First-principles data

Crystal, Case, Method, Result
gaseous SeBr⁻, "singlet, anion of: selenium monobromide", ωB97X-D3(BJ), distance between the selenium and bromine atoms 2.374 Å
gaseous SeBr(NH2)⁺, "doublet, cation of: amidobromoselenium", ωB97X-D3(BJ), distance between the selenium and bromine atoms 2.231 Å; distance between the selenium and nitrogen atoms 1.751 Å; Br-Se-N bond angle 100 degrees